Computed values

Task: estimate the r²SCAN result for an In atom (bonded to 6 O; to 5 O without the defect; 2.71 Å from the defect) at interstitial H (charge -1; as a hydroxyl; nearest metals Zn at 2.6 Å, In at 2.6 Å, In at 2.7 Å, Ga at 3.0 Å and In at 3.4 Å) in a-InGaZnO$_4$ model prepared by cooling at 270 K/ps (remark: not checked against measurements; a learned potential made the glass; metals trap two of the electrons, and in HSE06 such forms are almost never as stable as charge +1; without the cell's charged background, about 0.2 eV higher per unit of positive charge; with the core hole its sign may differ).
Answer: initial-state In 1s binding-energy shift (relative to its element's mean in the defect-free film) 0.12 eV and initial-state In 1s binding-energy shift (relative to the same atom without the defect) -0.17 eV

Q: What does RPBE//r2SCAN+rVV10 give for the etch step (*O)SiF3 + PF5(g) → *OPF4 + SiF4(g) (PF5 breaking the last Si-O back bond; once the site has reacted with 1 HF) on OH-terminated α-quartz SiO$_2$(0001) (geminal silanols, 9.7 OH/nm²) (1.44 nm² cell) (remark: r2SCAN+rVV10 missed its lab check on barriers; other bonds change too; the saddle covers only part of the step)?
A: The reverse barrier (from the adsorbed products) is 1.14 eV.